DFT results

Calculations on Au_Ag (next to 10 Ag and 2 As) in Ag8As (I4/mmm) (1 in 24) with MGGAC yield a density of states within about 0.4 eV of the Fermi energy of 0.289 states/eV per atom.

With HSE06, we obtain for YFe2BSi(100) surface (I4mm) (3.7 Å film) a WF of 3.60 eV.

With PBEsol, we obtain for Ta6RhPt5(001) surface (Immm) (17.8 Å film) a surface energy per unit area of 2.88 J/m².

Calculations on Hf5NbRu6(001) surface (Immm) (20.3 Å film) with BEEF-vdW yield a WF of 4.39 eV.

Calculations on an atomically thin sheet of BiSb2GaSe6 (Cm) (1 layer) with rVV10 (remark: doubtful) yield an E_vac − E_VBM of 5.60 eV.

With r2SCAN, we obtain for Cd5STe3Se (Pm) a CBM effective mass of 0.10 mₑ.

In experiments on CeO2 (Fm-3m), the electron affinity is 4 eV (from conduction band minimum versus vacuum). Calculations on fluorite CeO2(111) surface (9.3 Å film) with optB88-vdW yield an EA of 5.28 eV.

Calculations on Sb_Y in scheelite-type YVO4 (1 in 4) with PBEsol yield a substitutional energy of 6.91 eV.